| Formula | Space group | Functional | m_e* [m₀] |
|---|---|---|---|
| cubic Gd1 Li1 Ni1 Sn1 | #216 | r²SCAN | 0.79 |
| LiGeTe2 | P-1 | r2SCAN+rVV10 | 0.34 |
| Cs2PbF6 | P-3m1 | r²SCAN | 1.20 |
| trigonal Cl6 Na1 Ni1 Rh1 | #163 | r2SCAN+U | 13.00 |
| monoclinic B1 Ni1 Se3 | #12 | r2SCAN+rVV10 | 0.48 |
| RbCuNpSe3 | Cmcm | r2SCAN+rVV10 | 4.70 |
| monoclinic Cs1 Ir1 O8 S2 | #12 | r²SCAN | 1.80 |
| monoclinic K2 Mg1 O6 Pd2 | #12 | r²SCAN | 2.20 |